sodalite-type Al6Cd4O12S / DFT (r2SCAN) / pressure derivative of the band gap 40.2 meV/GPa / computed dE_g/d ln V -4.36 eV / computed rate of change of the minimum vertical gap with the natural logarithm of volume -5.40 eV / bulk modulus under hydrostatic loading 109 GPa
C10H19N2O4P [No. 4] / r2SCAN+rVV10 / pressure derivative of the band gap -69.0 meV/GPa / computed dE_g/d ln V 0.74 eV / computed rate of change of the minimum vertical gap with the natural logarithm of volume 0.78 eV / bulk modulus under hydrostatic loading 10.7 GPa
C18H14N4 [No. 2] / r2SCAN+rVV10 / pressure derivative of the band gap -124 meV/GPa / computed dE_g/d ln V 1.47 eV / computed rate of change of the minimum vertical gap with the natural logarithm of volume 1.14 eV / bulk modulus under hydrostatic loading 11.8 GPa
RbVBP2O9H [No. 14] / r2SCAN+U / pressure derivative of the band gap 3.5 meV/GPa / computed dE_g/d ln V -0.13 eV / computed rate of change of the minimum vertical gap with the natural logarithm of volume -0.13 eV / relative change in magnetic moment per unit volumetric strain, (dM/M)/(dV/V) 0.04 / bulk modulus under hydrostatic loading 37.5 GPa